| formula | space group | system | functional | remark | result |
|---|---|---|---|---|---|
| SiO<sub>2</sub>/4H-SiC(11-20) | - | Si atom (bonded to 2 O at 1.62 to 1.63 Å and 2 C at 1.79 to 1.89 Å; 2.4 Å from the defect's centre; 0.1 Å into the amorphous SiO2 from the interface) at N on C's site with added H (charge 0; 2.1 Å into the 4H-SiC from the interface) in a stack | PBEsol ΔSCF on HSE06 geometries | atoms' shifts narrowly missed their lab check; one small model of the interface; the frozen core made Si's shifts 12% too large in test molecules | Si 2p CLS vs. the same atom with the defect absent 0.38 eV; Si 2p core-level shift in the initial-state approximation, with respect to the same atom in the absence of the defect 0.08 eV; final-state component of the Si 2p CLS vs. the same atom in the defect-free cell 0.30 eV |
| Si(110) with an overlayer of SiO<sub>2</sub> | - | Si atom (bonded to 1 H at 1.59 Å and 3 Si at 2.34 Å; bonded to the added H; 9.0 Å into the Si from the interface) at interstitial H (charge +1; 7.8 Å into the Si from the interface) in a stack | HSE06 ΔSCF | atoms' shifts narrowly missed their lab check; one small model of the interface; the frozen core made Si's shifts 12% too large in test molecules | Si 2p CLS vs. the same atom with the defect absent 1.13 eV |
| 4H-silicon carbide | P6<sub>3</sub>mc | (N<sub>i</sub> + S<sub>C</sub>) complex, 4H polytype, charge +1, on the C site with 4 Si at 1.88 to 1.90 Å, atom: Si with 3 C at 1.87 to 2.10 Å, 1 N at 1.90 Å and 1 S at 2.19 Å, 1.9 Å from the defect | HSE06 ΔSCF on r2SCAN geometries | such values missed their lab check; the frozen core may make Si's shifts 10 to 20% too large | silicon 2p core-electron binding energy minus its value at the same site in the defect-free lattice 0.89 eV; Si 2p BE shift referenced to the mean over Si sites in the pristine host 0.87 eV |
| HfO<sub>2</sub>/SiO<sub>2</sub>/strained-Si<sub>0.75</sub>Ge<sub>0.25</sub>(001) stack (Si in-plane lattice parameter) | - | Si atom (bonded to 3 Si at 2.36 Å and 1 Ge at 2.44 Å; 3.8 Å from the defect's centre; 7.4 Å into the Si0.75Ge0.25 from the Si0.75Ge0.25/SiO2 interface at the channel's upper face) at a Si vacancy (charge -2; 7.3 Å into the Si0.75Ge0.25 from the Si0.75Ge0.25/SiO2 interface at the channel's upper face) in a stack | HSE06 ΔSCF | atoms' shifts narrowly missed their lab check; one small model of the interface; the alloy is an ordered stand-in; an unsure alignment; the frozen core made Si's shifts 12% too large in test molecules | Si 2p CLS vs. the same atom with the defect absent -0.82 eV |
| A-lanthanum(III) oxide | - | (V<sub>O</sub> + Si<sub>La</sub>) complex, charge +1, on the O site with 4 La at 2.37 to 2.45 Å, atom: Si with 3 O at 1.71 to 1.74 Å, part of the defect | HSE06 ΔSCF on r2SCAN geometries | such values missed their lab check; the frozen core may make Si's shifts 10 to 20% too large | Si 2p core-level binding energy shift relative to substitutional Si on the La site in charge state +1 -1.23 eV |
| a-ZrO<sub>2</sub>-coated a-SiO<sub>2</sub> | - | Si atom (bonded to 3 O at 1.61 to 1.65 Å and 1 Si at 2.58 Å; 1.4 Å from the defect's centre; 3.4 Å into the amorphous SiO2 from the interface) at an O vacancy (charge 0; 3.1 Å into the amorphous SiO2 from the interface) in a stack | HSE06 ΔSCF | atoms' shifts narrowly missed their lab check; one small model of the interface; the frozen core made Si's shifts 12% too large in test molecules | Si 2p core-level shift with respect to the mean binding energy in the interior of a-SiO<sub>2</sub> without the defect -0.39 eV |
| HfO<sub>2</sub>/SiO<sub>2</sub>/(001) Si heterostructure | - | Si atom (bonded to 4 O at 1.60 to 1.63 Å; 3.9 Å from the defect's centre; 1.7 Å into the amorphous SiO2 from the SiO2/HfO2 interface nearest the channel's upper face) at interstitial O (charge 0; 1.1 Å into the amorphous SiO2 from the Si/SiO2 interface at the channel's upper face) in a stack | PBEsol ΔSCF on HSE06 geometries | atoms' shifts narrowly missed their lab check; one small model of the interface; atoms move off their sites; the frozen core made Si's shifts 12% too large in test molecules | Si 2p CLS vs. the same atom with the defect absent -0.05 eV; Si 2p core-level shift in the initial-state approximation, with respect to the same atom in the absence of the defect -0.06 eV; final-state component of the Si 2p CLS vs. the same atom in the defect-free cell 0.01 eV |
| a-HfO<sub>2</sub>-coated a-SiO<sub>2</sub> | - | Si atom (bonded to 4 O at 1.61 to 1.66 Å; 3.8 Å from the defect's centre; 0.8 Å into the amorphous SiO2 from the interface) at interstitial O (charge 0; 1.8 Å into the amorphous HfO2 from the interface) in a stack | r2SCAN ΔSCF on HSE06 geometries | atoms' shifts narrowly missed their lab check; one small model of the interface; includes a wider rearrangement of the stack; atoms move off their sites; the frozen core made Si's shifts 12% too large in test molecules | Si 2p core-level shift with respect to the mean binding energy in the interior of a-SiO<sub>2</sub> without the defect 0.18 eV |
| h-BN | P63/mmc | Mg on B's site next to Si on B's site, at the measured lattice, charge 0, atom: Si with 4 N at 1.61 to 2.00 Å, part of the defect | PBEsol ΔSCF on r2SCAN geometries | such values missed their lab check; the frozen core may make Si's shifts 10 to 20% too large | Si 2p core-level binding energy shift relative to substitutional Si on the B site in charge state +1 -1.45 eV |
| HfO2/SiO2 on Si0.5Ge0.5(001) strained to Si | - | Si atom (bonded to 1 O at 1.65 Å, 1 Cl at 2.07 Å, 1 Si at 2.31 Å and 1 Ge at 2.32 Å; bonded to the added Cl; 0.8 Å into the Si0.5Ge0.5 from the Si0.5Ge0.5/SiO2 interface at the channel's upper face) at a Si dangling bond (backed by one Ge, one O and one Si) with added Cl (charge 0; 0.2 Å into the Si0.5Ge0.5 from the Si0.5Ge0.5/SiO2 interface at the channel's upper face) in a stack | r2SCAN ΔSCF on HSE06 geometries | atoms' shifts narrowly missed their lab check; one small model of the interface; the alloy is an ordered stand-in; the frozen core made Si's shifts 12% too large in test molecules | Si 2p CLS vs. the same atom with the defect absent 0.69 eV |
| nitrided SiO2 on Si0.75Ge0.25(110) strained to Si | - | Si atom (bonded to 2 Si at 2.35 to 2.37 Å and 1 Ge at 2.42 Å; 0.0 Å from the defect's centre; 0.6 Å into the Si0.75Ge0.25 from the interface) at a Si dangling bond (backed by two Si and one Ge) (charge -1; 0.6 Å into the Si0.75Ge0.25 from the interface) in a stack | HSE06 ΔSCF | atoms' shifts narrowly missed their lab check; one small model of the interface; the frozen core made Si's shifts 12% too large in test molecules | Si 2p CLS vs. the mean BE in the defect-free Si<sub>0.75</sub>Ge<sub>0.25</sub> interior -1.42 eV |
| model 2 of the amorphous SiO<sub>2</sub>/amorphous InGaZnO<sub>4</sub> heterostructure | - | Si atom (bonded to 4 O at 1.58 to 1.79 Å; 5.2 Å from the defect's centre; 4.5 Å into the amorphous SiO2 from the interface) at an O vacancy with added 2 H (charge +4; 0.2 Å into the amorphous SiO2 from the interface) in a stack | r2SCAN ΔSCF on HSE06 geometries | atoms' shifts narrowly missed their lab check; one small model of the interface; atoms move off their sites; the passivant doesn't stay bonded at the defect; the frozen core made Si's shifts 12% too large in test molecules | Si 2p core-level shift with respect to the mean binding energy in the interior of a-SiO<sub>2</sub> without the defect 2.27 eV |
| a-Al<sub>2</sub>O<sub>3</sub>-coated a-SiO<sub>2</sub> | - | Si atom (bonded to 4 O at 1.58 to 1.81 Å; 2.4 Å from the defect's centre; 4.5 Å into the amorphous SiO2 from the interface) at an O vacancy (charge +2; 2.9 Å into the amorphous SiO2 from the interface) in a stack | PBEsol ΔSCF on HSE06 geometries | atoms' shifts narrowly missed their lab check; one small model of the interface; a final state kept from drawing electrons into an empty level; the frozen core made Si's shifts 12% too large in test molecules | Si 2p CLS vs. the same atom with the defect absent 2.60 eV; Si 2p core-level shift in the initial-state approximation, with respect to the same atom in the absence of the defect 2.65 eV; final-state component of the Si 2p CLS vs. the same atom in the defect-free cell -0.05 eV |
| pseudomorphic Si0.5Ge0.5 on Si(001) | - | Si atom (bonded to 1 H at 1.57 Å, 2 Si at 2.33 Å and 1 Ge at 2.37 Å; bonded to the added H; 7.5 Å into the Si0.5Ge0.5 from the interface) at interstitial H (charge +1; 8.3 Å into the Si0.5Ge0.5 from the interface) in a stack | HSE06 ΔSCF | atoms' shifts narrowly missed their lab check; one small model of the interface; the frozen core made Si's shifts 12% too large in test molecules | Si 2p CLS vs. the mean BE in the defect-free Si<sub>0.5</sub>Ge<sub>0.5</sub> interior 0.85 eV |